## Rh2TiSi (space group I4/mmm), point defect V(Si)[0], 32-atom cell
HSE12s results
average DOS within approximately ±0.4 eV of the Fermi level: 0.272 states/eV per atom

## In2B2As3Sb (space group Cm), neutral In vacancy (next to 2 As and 2 Sb), 48-atom cell
PBEsol results
average DOS within approximately ±0.4 eV of the Fermi level: 0.105 states/eV per atom